{"compound": "α-cristobalite SiO2(101) with 4.9 single silanols per nm²", "system": "reaction O-Cu(acac)* + H2O → O-Cu(OH)* + Hacac (co-reactant's ligand exchange; following O-H* + Cu(acac)2 → O-Cu(acac)* + Hacac; the grafted Cu is bonded to one O of the surface), 1.63 nm² cell", "method": "rev-vdW-DF2//r2SCAN+rVV10", "remark": "r2SCAN+rVV10 missed its lab check on barriers; a higher saddle may lie on the way; the saddle may be that of another motion", "activation energy from the adsorbed state [eV]": 1.07, "ETS relative to separated reactants [eV]": 0.34, "ΔE‡_rev (adsorbed products) [eV]": 0.11, "overall reaction barrier, maximum energy rise from any state to a subsequent state, including product desorption [eV]": 1.67}